Calculated properties

- heavily doped SiGe (F-43m) with 3.12% substitution of Ge by Zn ([Zn] = 7.3×10²⁰ cm⁻³), ordered alloy, neutral dopants in a periodic supercell, undoped r2SCAN lattice parameters, without SOC: HSE06 on r2SCAN geometries (remark: not checked against measurements) rms hole–defect scattering matrix element of the dopant multiplied by supercell volume Ω, for q = 0.57 Å⁻¹ at 0.34 eV from the valence band maximum 160 eV Å³